Computed values

| Crystal | Case | Theory | Remark | Ground-state Bader charge of Ta [e] | Bader charge on Ta in the core-hole state, including the charge of the hole [e] |
|---|---|---|---|---|---|
| distorted form of the adsorbate-free c-TaN(100) surface | surface Ta atom (bonded to 4 N, and to N of the adsorbate; 0.6 Å below the adsorbate-free surface's top heavy atom) beside reacted trisilylamine (split into SiH2 (on N and Ta), 3 × H (on Ta) and H4NSi2 (on N and Ta)), coverage = 0.65/nm2 | r2SCAN on r2SCAN+rVV10 geometries | the thin slab distorts; the surface is metastable, as it has a lower form; other products may be lower | 1.61 | 1.03 |